When Cu1 Ga2 Li1 Te4 (I4̄) is calculated with r²SCAN, the electronic part of the relative permittivity at the r²SCAN level is 8.92.
When Al5 Ir1 Sc1 (P4/mmm) is calculated with r²SCAN, the calculated band gap is 0.00 eV.
We ran r²SCAN on the (100) NaCl-type HfC surface (remark: on (100), O next to Hf, H to C) and found that its r2SCAN final-state (FS) energy of H₂O split into neighbouring adsorbates is -1.12 eV.
We ran r2SCAN+rVV10 on Cu2 Hg1 Si1 Te4 (P4̄2m) and found that its E_form is -0.09 eV per atom.